Compound	Space group	System	Theory	Remark	Density of electronic states g(E) within roughly 0.2 eV on either side of the Fermi level [states/eV per atom]
SrMgAg2Zn2	P-3m1	-	HSE	-	0.347
WTiO$_4$ (tungsten titanium oxide)	P2$_1$2$_1$2, no. 18	(100) facet, 7.0 Å thick film	r²SCAN	doubtful: the average over energy may be far from the value at the Fermi level itself, and can even change the other way	0.548